We ran DFT (PBEsol) on the (100) surface of HfRuSi (space group Pnma) (6.4 Å film) and found that its surface energy is 2.84 J/m².
We ran r2SCAN meta-GGA on the Pt₂Cu₁₃ (001) surface (space group P1̄) (thickness t = 10.9 Å) and found that its surface energy is 1.79 J/m².
We ran DFT (PBEsol) on the TaNbW₄ (112̄0) surface (space group P3̄m1) (thickness t = 6.8 Å) and found that its surface energy is 3.37 J/m².
We ran HSE12 on the BeCd₂O₃ (110) surface (space group Cmc2₁) (thickness t = 15.0 Å) (remark: doubtful: it includes the strain energy of another functional's geometry) and found that its surface energy is 1.86 J/m².
When the Ba₂VO₄ (001) surface (space group I4/mmm) (thickness t = 13.3 Å) is calculated with MS0 (remark: doubtful: it includes the strain energy of another functional's geometry), the surface energy is 0.32 J/m².
We ran HSE06 hybrid DFT on the (110) surface of LaCuO3 (space group Pbcm) (7.6 Å film) and found that its surface energy is 1.04 J/m².
We ran TM on the Sn₅Se₆ (010) surface (space group C2/m) (thickness t = 18.4 Å) (remark: doubtful: it includes the strain energy of another functional's geometry) and found that its surface energy is 0.49 J/m².
When the Pd₅Se (010) surface (space group C2/m) (thickness t = 10.8 Å) is calculated with HSE06 hybrid DFT (remark: doubtful: it includes the strain energy of another functional's geometry), the surface energy is 0.97 J/m².
We ran HSE06 hybrid DFT on the CoCu₂Al (112̄0) surface (space group R3m) (thickness t = 6.5 Å) (remark: doubtful: it includes the strain energy of another functional's geometry) and found that its surface energy is 1.40 J/m².
When the (100) surface of BaVN3 (space group Cmcm) (6.4 Å film) is calculated with MS0 (remark: doubtful: it includes the strain energy of another functional's geometry), the surface energy is 1.28 J/m².
When the LaScSe₂ (112̄0) surface (space group R3̄m) (thickness t = 11.9 Å) is calculated with r2SCAN+D3(BJ)+SOC (remark: doubtful: it includes the strain energy of another functional's geometry), the surface energy is 1.08 J/m².
We ran HISS on the Sr₂P (112̄0) surface (space group R3̄m) (thickness t = 11.1 Å) (remark: doubtful: it includes the strain energy of another functional's geometry) and found that its surface energy is 0.61 J/m².
We ran HSE06 hybrid DFT on the Al₄PAs₂Sb (100) surface (space group I4̄2m) (thickness t = 14.4 Å) and found that its surface energy is 1.16 J/m².
When the Ca₃Ga₂Ge₂ (010) surface (space group Immm) (thickness t = 11.1 Å) is calculated with HSEsol (remark: doubtful: it includes the strain energy of another functional's geometry), the surface energy is 1.07 J/m².
We ran MS-PBEl on the (10-10) surface of Mg3Y3CuGe2 (space group P-62m) (18.6 Å film) (remark: doubtful: it includes the strain energy of another functional's geometry) and found that its surface energy is 1.22 J/m².
We ran DFT (PBEsol) on the MgHgI₂ (112̄0) surface (space group R3̄m) (thickness t = 6.1 Å) and found that its surface energy is 0.15 J/m².
We ran r2SCAN meta-GGA on the V₅Ru₆Zn (010) surface (space group Cmmm) (thickness t = 6.3 Å) and found that its surface energy is 2.94 J/m².
When the (100) surface of Cs2CuMnCl6 (space group I4/mmm) (7.2 Å film) is calculated with r2SCAN meta-GGA, the surface energy is 0.17 J/m².
When the (11-20) surface of Li2BaCaP2 (space group P-3m1) (11.0 Å film) is calculated with HSE06 hybrid DFT, the surface energy is 0.74 J/m².
We ran r2SCAN+rVV10 on the Ni₃AgSn₃ (010) surface (space group Cm) (thickness t = 6.1 Å) (remark: doubtful: it includes the strain energy of another functional's geometry) and found that its surface energy is 1.26 J/m².
We ran PET-MAD-S 1.6+D3(BJ) (machine-learned potential) on the CsClF (110) surface (space group I4/mmm) (thickness t = 9.0 Å) and found that its surface energy is 0.19 J/m².
When the (100) surface of AuSnBi2 (space group Pmmn) (5.9 Å film) is calculated with mBEEF (remark: doubtful: it includes the strain energy of another functional's geometry), the surface energy is 0.42 J/m².
When the MgScPd₄Ga₂ (101̄0) surface (space group R3̄m) (thickness t = 5.1 Å) is calculated with HSE06 hybrid DFT (remark: doubtful: it includes the strain energy of another functional's geometry), the surface energy is 1.28 J/m².
We ran r2SCAN meta-GGA on the Ca₂YAg (110) surface (space group P4mm) (thickness t = 5.2 Å) and found that its surface energy is 0.65 J/m².
We ran PBEsol+SOC on the Cs₂PuO₂Cl₄ (001) surface (space group C2/m) (thickness t = 5.9 Å) (remark: doubtful: differences from other cells or methods may come from unequal k-meshes, smearings or other settings) and found that its surface energy is 0.06 J/m².
When the Mg₃Pt₇ (100) surface (space group C2/m) (thickness t = 20.8 Å) is calculated with SevenNet-0 (machine-learned potential), the surface energy is 1.32 J/m².
When the Sc₃IrGa₅ (101̄0) surface (space group P6̄2m) (thickness t = 22.8 Å) is calculated with DFT (PBEsol), the surface energy is 1.66 J/m².
We ran r2SCAN meta-GGA on the (010) surface of LaYCo2 (space group Amm2) (10.0 Å film) and found that its surface energy is 1.29 J/m².
We ran PET-OMat-S (machine-learned potential) on the Y₃Zn₂Si₄ (110) surface (space group C2/m) (thickness t = 11.3 Å) and found that its surface energy is 1.13 J/m².
When the Cd₃Hg₂SeTe₄ (100) surface (space group Imm2) (thickness t = 4.6 Å) is calculated with MACE-MPA-0 (machine-learned potential), the surface energy is 0.11 J/m².
When the Ag₂GeS₂Te (010) surface (space group Imm2) (thickness t = 5.9 Å) is calculated with DFT (PBEsol), the surface energy is 0.28 J/m².
We ran DFT (PBEsol) on the MgRh₄Ge₆ (001) surface (space group I4̄2m) (thickness t = 4.5 Å) and found that its surface energy is 1.44 J/m².